DFT results

ordered Hf0.75Zr0.25Bi [#59]; r²SCAN+rVV10; ρλ figure of merit along the worst transport axis 20.5 ×10⁻¹⁶ Ω m²
IrGd6I10 [#2]; r²SCAN+rVV10; closest Gd–Ir contact distance 2.67 Å; closest Gd–I contact distance 3.02 Å
Al2Fe3Ge [#194]; r2SCAN; ⟨q_Bader⟩(Fe) -0.54 e; ⟨q_Bader⟩(Al) 1.22 e; ⟨q_Bader⟩(Ge) -0.83 e
ordered SnTe0.8S0.2 [#139]; r²SCAN+rVV10; n(Sn 5s) per atom summed over filled states 1.9; occupied Sn 5s band centre relative to EF -6.56 eV; n(Sn 5p) per atom summed over filled states 1.9; n(Te 5s) per atom summed over filled states 1.8; occupied Te 5s band centre relative to EF -11.74 eV; n(Te 5p) per atom summed over filled states 4.3
PdMgCa [#62]; r2SCAN; absorptive part of the interband relative permittivity at 3 eV 5.9; absorptive part of the interband relative permittivity at 5 eV 2.6
SnTl2S2 [#14]; r²SCAN+rVV10; average volume per atom 28 Å3/atom
Mg2Ir3Zn3 [Amm2]; r2SCAN; electronic DOS at the Fermi energy 0.44 per eV per atom
GaPtNiTi [#216]; r2SCAN; reflectance trough wavelength 660 nm; R_min at the reflectivity dip 43 %
Gd2PbSi2S8 [#9]; r2SCAN; principal component of the electric field gradient at the lead site 18.4 ×10²¹ V/m²; asymmetry parameter of the electric field gradient at Pb 0.44
Mg2Y6C [#12]; r2SCAN; electronic DOS at the Fermi energy 0.43 per eV per atom
CuSrBaGe3 [#69]; r2SCAN; n(Ge 4p) per atom summed over filled states 3.4; occupied Ge 4p band centre relative to EF -2.45 eV
PuSrCsBr6 [#163]; r²SCAN+U; closest Pu–Br contact distance 2.89 Å; closest Sr–Br contact distance 3.05 Å; closest Cs–Br contact distance 3.65 Å
GdTa4O12 [Pm]; r2SCAN; shear modulus 70.8 GPa; elastic modulus 176 GPa; Poisson's ratio (μ) 0.24; theoretical density 7.69 g cm⁻³; incompressibility K 113 GPa; AU 0.58
CeBrCl2 [P21/m]; r²SCAN+U; centre of gravity of the occupied Cl 3p states with respect to the top of the valence band -2.87 eV
LaPdP [P63/mmc]; HSE06; computed band gap 0.0 eV
Al11Zn18 [#8]; r2SCAN; Zn-3d N(EF) per eV per Zn atom 0.010; Al-3p N(EF) per eV per Al atom 0.29